Computed values

Q: What does HSE06 on r2SCAN geometries give for an O atom (bonded to 3 In at 2.12 to 2.19 Å) in In-Ga-O in the amorphous phase (In:Ga at. ratio 3:1) (quenched structure 5, no defects) (remark: such values missed their lab check; a learned potential made the glass)?
A: The oxygen-17 quadrupolar coupling C_Q is 3.19 MHz.

Q: What does r2SCAN ΔSCF give for the Li_Ga–V_N pair in alpha-GaN (charge -1, atom: Li with 3 N at 1.95 Å, part of the defect) (remark: such values missed their lab check, which had only other elements)?
A: The Li 1s BE shift referenced to the lithium-on-gallium defect with charge -2 is 0.96 eV, the initial-state Li 1s binding-energy shift with respect to the Li_Ga defect with charge -2 is 0.99 eV and the core-hole screening contribution to the Li 1s binding-energy shift with respect to substitutional Li_Ga with charge -2 is -0.03 eV.

Q: What does ωB97M-V/SMD//B3LYP-D4 give for the aqueous cleavage of the Si-O bond of Si(OSiH3)F2-OSiH3 (a cluster model of SiO2) by water (1 further explicit water, in pure water, associative path) (remark: this method missed its lab check)?
A: The electronic energy of the post-reaction complex with respect to the separated reactants is -20.4 kJ mol⁻¹.

Task: estimate the r2SCAN+rVV10 result for interstitial Mn inside the layer in free-standing monolayer 2H-MoSe2 (remark: the same atoms are lower as another defect; not checked against measurements).
Answer: q = 0 formation energy w.r.t. α-Mn 2.91 eV

Task: estimate the rev-vdW-DF2 result for Ni(CH3CH(CH3)NCHCHNC(CH3)CH3)(iPr-dad) adsorbed on Ni(111) (iPr-dad: 1,4-diisopropyl-1,4-diazabutadiene) (remark: close to its periodic image, so may depend on the cell's size).
Answer: longest nickel-nitrogen bond length in the adsorbate 1.91 Å

Q: What does r2SCAN with HSE06 band edges give for a Cr_Mg center in ordered Mg0.5Zn0.5O in Pmc21 (alloy with an ordered atomic arrangement) (remark: a further charge may be stable; this method missed its lab check)?
A: The q_min (lowest stable charge state) is 0.00 e.

Q: What does rev-vdW-DF2 on r2SCAN+rVV10 geometries give for one Pd atom on free-standing monolayer 1H-MoS2 with one S vacancy in the top face, under 6% biaxial tensile strain (remark: not checked against measurements; from below, a trap on the path costs more to leave)?
A: The energy barrier for penetration through the sheet from above, measured from the landing site is 2.39 eV and the activation energy for passing through the sheet from below, starting from the landing site is 0.50 eV.

Q: What does TASK give for a NH-decorated O vacancy near the interface of orthorhombic Hf0.5Zr0.5O2(100) on an amorphous SiO2 layer (offset 0.3 Å from interface no. 1 toward the interior of the orthorhombic Hf0.5Zr0.5O2) (remark: one site in one model; a metastable level in HSE06; a nearby site is lower; a lower state of another sort isn't counted; includes a wider rearrangement of the stack; its depth differs with its charge; the same calculation in HSE06 missed its lab check)?
A: The ε(+2/+1) − E_VBM (orthorhombic Hf0.5Zr0.5O2) is 0.91 eV.

Task: estimate the r2SCAN+rVV10 result for an antiparallel bilayer of CaBr2 in the CdI2 structure undergoing interlayer sliding from AbC AcB to AbC BaC stacking (stacking listed bottom to top, anions in uppercase) (remark: not checked against measurements).
Answer: 2D elastic stiffness constant C11 of the monolayer 24.4 N/m and 2D elastic stiffness constant C12 of the monolayer 4.8 N/m

Task: estimate the ωB97M-V with measured sublimation enthalpies and rev-vdW-DF2's formation energy of the solid result for the reaction MoF6(g) + 14 SiHCl3(g) → MoSi2(s) + 21/2 SiCl4(g) + 3/2 SiF4(g) + 7 H2(g) (remark: this method missed its lab check).
Answer: reaction enthalpy at 298 K -9.87 eV

Task: estimate the DD-PBE0 on HSE06 geometries result for the S_O–W_Hf pair in monoclinic HfO2 (charge +1, spin 1/2, on the O site with 4 Hf at a mean 2.20 Å, about C1 symmetry, nucleus: O with 1 W at 1.95 Å and 2 Hf at 2.10 Å, 1.95 Å from the atom with the most spin).
Answer: isotropic hyperfine parameter a for ¹⁷O 0.08 MHz, anisotropic part b of the ¹⁷O hyperfine interaction (A∥ = a_iso + 2b) -5.47 MHz and local spin population from Voronoi analysis 0.035 electrons

Q: What does optB88-vdW//rev-vdW-DF2 give for the reaction Al(EtCp)I2* → Al(EtCp)I* + I* on Al/Ir-terminated IrAl(110) (remark: the same calculation in rev-vdW-DF2 missed its lab check; DFT didn't follow the whole path)?
A: The ETS − E(gas-phase reactant) is -3.40 eV.

Task: estimate the HISS result for Pt on C's site in C in Fd-3m (net spin 2 μB at charge 0 and 3 μB at charge -1, in a metastable form at charge 0) (remark: this method missed its lab check).
Answer: (0/−) acceptor level above the valence band 4.06 eV and (0/−) acceptor level below the conduction band 1.95 eV

Q: What does r2SCAN on HSE06 geometries give for a silicon-on-carbon antisite adjacent to a vanadium atom occupying a silicon lattice site in 4H-SiC (4H polytype, charge 0, spin 1/2, on the quasi-cubic site of C and the quasi-cubic site of Si, about C1 symmetry, nucleus: Si with 4 C at 1.86 to 1.94 Å, 2.68 Å from the atom with the most spin) (remark: the isotropic part lacks core polarization)?
A: The isotropic ²⁹Si hyperfine parameter A_iso is -25.2 MHz and the axial spin-dipolar term b of the ²⁹Si A-tensor (A∥ = a_iso + 2b) is -1.18 MHz.

Q: What does PBEsol on rescaled r2SCAN geometries give for sulfur trapped by the carbon vacancy in WC in P-6m2 (S coordinated by 6 W and 8 C, vacancy formation energy included, S from H2S releasing H2, removed C referenced to elemental C) (remark: not checked against measurements)?
A: The heat of solution without zero-point correction is 0.86 eV and the energy of dissolution (r2SCAN ZPVE included) is 0.81 eV.

Task: estimate the r2SCAN-D4/SMD//B3LYP-D4 result for the aqueous cleavage of the Hf-O bond of Hf(OSiH3)2(OH)-OSiH3 (a cluster model of a silicate of Hf) by water (3 further explicit waters, in pure water, hydrolysis) (remark: this method missed its lab check; the change with temperature is unreliable; the metal has fewer neighbors than in many solids, so may react far more easily than its film; the metal may hold too few waters; ωB97M-V's barriers on metals are below measured ones; forms with a further bridge, which can be much lower, were left out).
Answer: decadic logarithm of the Eyring–Polanyi rate per bond in s⁻¹ at 80 °C in neat water 4.5 and decadic logarithm of the Eyring–Polanyi rate per bond in s⁻¹ at 160 °C in neat water 5.9

Task: estimate the rev-vdW-DF2//r2SCAN+rVV10 result for the reaction Al* + 3 F* + DME(g) → Al vacancy + AlF3(DME)(g) (DME = 1,2-dimethoxyethane) at a top Al atom (originally bonded to 5 F) on α-AlF3(01-12), five-coordinated site (periodic surface cell, 1.92 nm² in area) (remark: not checked against measurements).
Answer: overall reaction energy, normalised to the number of atoms removed 3.27 eV

Task: estimate the HSE06 at r2SCAN's lattice result for Ga on Al's site next to interstitial H in theta-Al2O3 in C2/m (charge -1, C1 symmetry, local vibrational mode: the 3rd highest of 3, a bend or wag of H across its bonds to Al and Al).
Answer: harmonic frequency ω 1221 1/cm

Q: What does r²SCAN give for the (2 1 1) surface of CaO in Fm-3m (bulk cleaved between layers separated by 0.98 Å, 15.6 Å slab with Ca and O in each outermost layer, after relaxation in the 1×1 cell, O lying 1.27 Å inward of the outermost atom)?
A: The outward relaxation relative to the bulk-terminated position is 0.14 Å, the lateral atomic relaxation from the bulk-truncated position is 0.20 Å, the Bader charge is -1.48 e and the closest O-Ca contact is 2.182 Å.

Q: What does PBEsol give for the band of the antisymmetric C-H stretch of CH3 bonded to N (the higher in wavenumber of 2 such; 5 modes per cell) at the reacting site after the step O-H* + HfCp(NMe2)3 → O-Hf(NMe2)3* + CpH on α-cristobalite SiO2(101) with a single-silanol density of 4.9 nm⁻² (computational cell 1.6 nm² in area) (remark: not checked against measurements; the product may have lower forms)?
A: The absolute IR intensity A per cell (E-field perpendicular to the surface) is 13 km/mol.

Task: estimate the r²SCAN result for polar orthorhombic (Pca21) ZrO2 with Sn on 6.25% of the cation sites ((001) film at 0% biaxial strain, one quasi-random Zr30Sn2O64 cell, single domain, axis 1 the long one and 3 along the polarization as counted from fluorite) (remark: not checked against measurements).
Answer: piezoelectric tensor element e33 -2.01 C/m², piezoelectric tensor element e31 -2.94 C/m², piezoelectric tensor element e32 -2.28 C/m², piezoelectric tensor element e15 -0.43 C/m² and piezoelectric tensor element e24 0.60 C/m²

Q: What does transition-state theory on rev-vdW-DF2 with r2SCAN+rVV10's prefactor give for a single Ti adatom on monolayer h-BN under 1.5% of biaxial tension (remark: the same calculation in r2SCAN+rVV10 missed its lab check on barriers; a closer site of lower spin may have been missed)?
A: The hop frequency per pathway in the easiest direction at 25 °C is 1.8e+09 s⁻¹, the hop frequency per pathway in the easiest direction at 100 °C is 9.2e+09 s⁻¹, the hop frequency per pathway in the easiest direction at 250 °C is 5.9e+10 s⁻¹ and the hop frequency per pathway in the easiest direction at 400 °C is 1.7e+11 s⁻¹.

Task: estimate the r²SCAN result for a Ga atom (bonded to 4 O; 3.82 Å from the defect) at an O vacancy (charge 0; the missing O was bonded to 1 In, 1 Ga and 1 Zn; nearest metals Ga at 1.5 Å, In at 1.8 Å, Zn at 2.5 Å, Ga at 3.3 Å and Ga at 3.5 Å) in amorphous In-Ga-Zn oxide (In:Ga:Zn = 1:4:1) (remark: such values missed their lab check; a learned potential made the glass).
Answer: ⁷¹Ga quadrupolar coupling constant C_Q 23.6 MHz and ηQ 0.27

Task: estimate the HSE06 ΔSCF on r2SCAN+rVV10 geometries result for a surface O atom (bonded to 3 Zn; 2.7 Å below the adsorbate-free surface's top heavy atom) beside reacted GaMe3 (split into C2H6Ga (on F and O) and CH3 (on Zn)) on fluorinated wurtzite ZnO(10-10) with 11.9 F per nm² (coverage = 0.75/nm2) (remark: its lab check passed, but had no case like this; the surface is metastable, as it has a lower form; other products may be lower).
Answer: O 1s core ionization energy (relative to the vacuum level of the surface with no adsorbate, calibrated using one experimental peak) 536.15 eV and O 1s BE shift from the substrate signal -1.10 eV